Simulation summary

Compound & Space group & System & Theory & Remark & Result \\
\hline
hydroxyl-covered anatase TiO2(001) with a terminal OH density of 4.7 × 10¹⁴ cm⁻² & - & C atom (in C4H8O; bonded to 2 H and 2 C; one of 2 alike) of reacted butanal (turned into C4H9O2 (with OH from the slab, on Ti)), adsorbate coverage of 0.78 per nm² & PBEsol ΔSCF on r2SCAN+rVV10 geometries & not checked against measurements; the real surface's full reconstruction is left out; other products may be lower & core-level C 1s binding-energy shift (relative to C bonded to 2 H and 2 C in gaseous butanal, a mean over 2 such atoms) -1.02 eV \\
Si-C bond-breaking step in wet etching of low-k SiCOH (modeled by the Si(OH)3-CH3 cluster) by HF in water & - & microsolvated by 4 extra waters, 1 mol/L etchant, associative route & r2SCAN-D4/SMD//B3LYP-D4 & this method missed its lab check & ΔG of the reactant complex vs. separated reactants (25 °C) 11.0 kJ mol⁻¹; ΔG(separated reactants → TS1) for Si-F formation with 2 H transfers at 25 °C 59.3 kJ mol⁻¹; free energy ΔG of the reaction intermediate referenced to infinitely separated reactants (adduct, 25 °C) 28.3 kJ mol⁻¹; free energy of the second transition state (Si–C bond breaking, 4 hydrogen transfers) with respect to the isolated reactants at 25 °C 150.8 kJ mol⁻¹; Gibbs free energy change from the separated reactants to the product complex at 25 °C -95.3 kJ mol⁻¹ \\
H/β-Si3N4(0001) (reconstructed, no other adsorbates, H coverage 2.7 nm⁻²) & - & reaction H(g) → H(surface), cell area 1.50 nm² & rev-vdW-DF2//r2SCAN+rVV10 & not checked against measurements; its edge-sharing tetrahedra may be unusually reactive & ΔEr averaged over coverage from 0 to this value -3.76 eV \\
rhombohedral GaInZnO4 & R3m, No. 160 & substitutional Nb on the Ga site, modeled as ordered, q = +2 defects at 1E20/cm³, no phonon scattering by electrons or holes & PBEsol (partly with r2SCAN force constants) + T-matrix and Boltzmann transport & the same calculation in r2SCAN missed its lab check on dopants that give free carriers; the defect's scattering is probably a little low; the real, disordered material conducts heat much less well & phonon thermal conductivity parallel to the c-axis at room temperature 15.7 W/mK \\
CH3CH2OH(ads) → CH2CH2OH(ads) + H(ads) on Mo(110) at a PhEt precoverage of 1.7 nm⁻² & - & 1.75 nm² cell, PhEt: ethylbenzene & harmonic transition-state theory on rev-vdW-DF2 & this method missed its lab check on clean surfaces' barriers; the search may have missed a lower arrangement of the layer; any barrier to entering the layer is left out & log10 of the unblocked reaction probability per gas-surface encounter at 300 °C (no blocking by the layer) -3.3 \\
As substituting for Si at the coincidence interface of B20 CoSi(001) with two sheets of graphene & - & substitutional solute, most compressed Si site, 0.77 nm² of interface per solute atom, 4:15 commensurate surface cells, in-plane rotation 15°, graphene strained 0.8% and -3% & r2SCAN+rVV10 & not checked against measurements; an idealized interface, with no sites tried inside the graphene; r2SCAN probably overstates its magnetism; may not be fully relaxed; the host has moments that may be an artifact; the interface was relaxed in a higher electronic state & solute segregation energy, referenced to a substitutional site in bulk CoSi (negative values favour segregation) -0.06 eV \\
aqueous conversion of [TiO(C6H5O3)(OH)3]²⁻ (octahedral, singlet, ligand bound by 1 carbonyl O and 1 phenolic O) to [TiO(C6H5O3)(OH)3]²⁻ (trigonal bipyramidal, singlet, ligand bound by 1 phenolic O) & - & ligand, in any protonation state: maltolate & ωB97M-V/SMD//B3LYP-D4 with 12 explicit outer waters and a learned potential's vibrations & not checked against measurements; unsure by about 10 kJ/mol & ΔG°(25 °C) 16.0 kJ mol⁻¹ \\
reaction CoCp(CO)2(g) + 4 SiH3Cl(g) → CoSi2(s) + CpH(g) + 2 SiCl2(g) + 2 CO(g) + 11/2 H2(g) & - & - & rev-vdW-DF2 & this method missed its lab check, putting depositions too far uphill & reaction energy (electronic) 2.58 eV; reaction free energy at 200 °C with each gas at 1 bar -0.99 eV; reaction free energy at 300 °C with each gas at 1 bar -1.66 eV; reaction free energy at 400 °C with each gas at 1 bar -2.33 eV \\